Formula  Symmetry  Theory  Wavelength (dip in reflectance) [nm]  Reflectance (dip in reflectance) [%]
TaReSi (tantalum rhenium silicide)  No. 189  r2SCAN  730  43
Sr2Au3GaGe4 (strontium gold gallium germanide)  No. 115  r2SCAN  400  45
Sc-Ti-Cu compound ScTiCu  No. 129  r2SCAN  730  59
ScNiRhSi3  I4/mmm  r2SCAN  410  44